Simulation summary

## Co1 Ni6 Pt1 (P6̄m2)
LDA results
formation energy: 0.01 eV per atom

## Al1 Co1 Rh1 (P3m1)
HSE06 results
remark: doubtful
formation energy: -0.25 eV per atom

## Ge4 Lu1 Ti1 Zr4 (P4/m)
rMS-RPBEl results
remark: doubtful: it includes the strain energy of another functional's geometry
formation energy: -0.81 eV per atom

## Nb5Cu (P4/mmm)
HSE06 results
formation energy: 0.06 eV per atom

## Cu1 Ir1 N4 (Cmmm)
r2SCAN+rVV10 results
formation energy: 1.36 eV per atom

## Sc3IrZn2 (P4/mmm)
PET-OMat-S (machine-learned potential) results
formation energy: -0.61 eV per atom

## Sn4Si7C (Pm)
MS-B86bl results
remark: doubtful: it includes the strain energy of another functional's geometry
formation energy: 0.36 eV per atom

## HfFeSb (P63mc)
LDA results
remark: doubtful: it includes the strain energy of another functional's geometry
formation energy: -0.45 eV per atom